Computed values

| Compound | Space group | System | Method | Remark | Result |
|---|---|---|---|---|---|
| Ti4RhAg | - | slab model of the (110) surface, about 8 Å thick | LDA | doubtful: the cells may be in different spin or electronic states, so their differences needn't come from the stated change | electronic DOS in a window of about ±0.2 eV centered on the Fermi energy 1.276 states/eV per atom |
| AlB7N4P4 | No. 8 | 2D form, 1 layer | LDA | - | electronic DOS in a window of about ±0.2 eV centered on the Fermi energy 0.074 states/eV per atom |
| SrY2Ni4Ga2 (010) surface | No. 12 | 6.1 Å film | HSE | - | electronic DOS in a window of about ±0.2 eV centered on the Fermi energy 0.555 states/eV per atom |
| InGaBi2 | - | slab model of the (110) surface, about 13 Å thick (on the ordered crystal's own axes) | HSE | doubtful | electronic DOS in a window of about ±0.2 eV centered on the Fermi energy 0.335 states/eV per atom |
| MgAlB4 | No. 191 | - | r²SCAN | - | electronic DOS in a window of about ±0.2 eV centered on the Fermi energy 0.104 states/eV per atom |
| NaFeP | No. 129 | - | GGA-PBEsol | - | electronic DOS in a window of about ±0.2 eV centered on the Fermi energy 0.401 states/eV per atom |
| LaRhAsO (100) surface | No. 129 | 6.1 Å film | AM05 | - | electronic DOS in a window of about ±0.2 eV centered on the Fermi energy 0.517 states/eV per atom |
| BaPd4Ge4 (001) surface | No. 87 | 7.2 Å film | r²SCAN | - | electronic DOS in a window of about ±0.2 eV centered on the Fermi energy 0.517 states/eV per atom |
| Zr5NO2 | - | slab model of the (110) surface, about 10 Å thick (on the ordered crystal's own axes) | GGA-PBEsol | - | electronic DOS in a window of about ±0.2 eV centered on the Fermi energy 0.684 states/eV per atom |
| Zr2PbC | No. 194 | - | r²SCAN+SOC | - | electronic DOS in a window of about ±0.2 eV centered on the Fermi energy 0.396 states/eV per atom |
| SrTaIr (100) surface | No. 129 | 11.3 Å film | vdW-DF2 | - | electronic DOS in a window of about ±0.2 eV centered on the Fermi energy 0.964 states/eV per atom |
| Ir3Zn2Ga | Cmmm | (010) surface, 6.4 Å film | OFR2 | - | electronic DOS in a window of about ±0.2 eV centered on the Fermi energy 0.742 states/eV per atom |
| Hf4AuZnN2 (11-20) surface | No. 187 | 8.0 Å film | BEEF-vdW | - | electronic DOS in a window of about ±0.2 eV centered on the Fermi energy 0.588 states/eV per atom |
| CsCl-type LuCd (110) surface | - | 12.8 Å film | HSE | - | electronic DOS in a window of about ±0.2 eV centered on the Fermi energy 0.594 states/eV per atom |
| WNi2 | Immm | - | WC | - | electronic DOS in a window of about ±0.2 eV centered on the Fermi energy 0.604 states/eV per atom; Fermi velocity averaged over the Fermi surface 4.137 10⁵ m/s |
| LaZrNbN3 (010) surface | No. 11 | 9.9 Å film | HSE | - | electronic DOS in a window of about ±0.2 eV centered on the Fermi energy 0.299 states/eV per atom |
| Y2PdGa (110) surface | No. 123 | 7.4 Å film | N12 | doubtful | electronic DOS in a window of about ±0.2 eV centered on the Fermi energy 0.953 states/eV per atom |
| MgHfBi | - | slab model of the (100) surface, about 11 Å thick ({110} on the underlying tetragonal axes), with Cd for the outermost Mg | LDA | - | electronic DOS in a window of about ±0.2 eV centered on the Fermi energy 0.437 states/eV per atom |
| Ti2NbGe6 (001) surface | No. 21 | 20.2 Å film | r²SCAN+D3(BJ) | - | electronic DOS in a window of about ±0.2 eV centered on the Fermi energy 0.510 states/eV per atom |
| InSnSb | No. 156 | - | r²SCAN+SOC | - | electronic DOS in a window of about ±0.2 eV centered on the Fermi energy 0.372 states/eV per atom; Fermi velocity averaged over the Fermi surface 8.658 10⁵ m/s |
| CaPdCuGa2 | I-4m2 | - | GGA-PBEsol | - | electronic DOS in a window of about ±0.2 eV centered on the Fermi energy 0.459 states/eV per atom; isotropic shear modulus μ (Hill approximation) 14.61 GPa; modulus of elasticity (Hill average) 41.24 GPa; second-order elastic constant C11 108.7 GPa; second-order elastic constant C12 43.07 GPa; second-order elastic constant C13 84.40 GPa |
| VMn3Te8 | No. 166 | 2D form, 2 layers | r²SCAN | - | electronic DOS in a window of about ±0.2 eV centered on the Fermi energy 0.403 states/eV per atom; DOS spin polarization near EF 70.63 %; maximum local spin moment 3.631 Bohr magnetons |
| Mg4Ag5Sn (110) surface | No. 123 | 7.2 Å film | r²SCAN | - | electronic DOS in a window of about ±0.2 eV centered on the Fermi energy 0.387 states/eV per atom |
| BaMnP (100) surface | No. 129 | 5.7 Å film | r²SCAN | - | electronic DOS in a window of about ±0.2 eV centered on the Fermi energy 0.479 states/eV per atom; DOS spin polarization near EF -26.29 %; maximum local spin moment 3.098 Bohr magnetons |